Calculated properties

Task: estimate the r²SCAN result for RuRhIrZnGa2Ge2 (Pnn2).
Answer: net magnetization 0.00 Bohr magnetons per atom

Task: estimate the r²SCAN result for cubic indium oxide.
Answer: net magnetization 0.00 Bohr magnetons per atom

Task: estimate the r²SCAN result for NaGa4SiP3 (Cm).
Answer: net magnetization 0.00 Bohr magnetons per atom

Task: estimate the r²SCAN result for TiCoBi (F-43m).
Answer: net magnetization 0.00 Bohr magnetons per atom

Task: estimate the r²SCAN result for Li2Ba6AgRe3N12 (P21/m).
Answer: net magnetization 0.00 Bohr magnetons per atom

Q: What does r²SCAN give for K2Au3S2I (R-3m)?
A: The net magnetization is 0.00 Bohr magnetons per atom.

Q: What does HSE give for K2TaNbO6 (R3m)?
A: The net magnetization is 0.00 Bohr magnetons per atom.

Task: estimate the r²SCAN result for LiNbB4 (P6/mmm).
Answer: net magnetization 0.00 Bohr magnetons per atom